Simulation summary

UV2 (Fd-3m, #227), +4.5% uniaxial deformation along [001] | HISS | volume per atom 15.9 A^3/atom
YHfTaO6 (P-31c, #163) | PBE0 | theoretical minimum direct energy gap 6.595 eV
titanium monosulphide (P63/mmc, #194) | MS-PBEl | mean density of states in a window of roughly ±0.2 eV centred on EF 0.537 states/eV per atom | Fermi-surface average of vF 2.802 10⁵ m/s
Al2SeSCl2 (Pm, #6), -2.4% uniaxial deformation along [010] | r2SCAN+D3(BJ) | electron effective mass 0.47 m0
ordered Pb2SnSe2.5Te0.5 (P3m1, #156), 4 GPa | MACE-MPA-0 (machine-learned potential) | volume per atom 28.0 A^3/atom
NiSeS (P213, #198) | SCAN | mean density of states in a window of roughly ±0.4 eV centred on EF 0.685 states/eV per atom
LiNbF6 (R-3) | r2SCAN | theoretical band gap 6.04 eV
Ba2Mg6Si2Ge (Cm, #8) | HSE06 (remark: doubtful: it includes the strain energy of another functional's geometry) | enthalpy of formation -0.30 eV/atom